Calculated properties

Within vdW-DF3-opt2, MoOBr$_{2}$Cl$_{2}$ (#1) is found to have a MoOCl$_{4}$–MoOBr$_{4}$ mixing energy (I4 endmembers as reference) of -0.567 meV/atom.